Calculated properties

| Crystal | Symmetry | Method | Remark | Mixing energy relative to SrTiO₃ and SrSnO₃ in the Pm3̄m structure [meV/atom] |
|---|---|---|---|---|
| Sr₂TiSnO₆ | Fm3̄m | DFT-PBE | doubtful: the cell and its end members may not have kept one structure | -2.684 |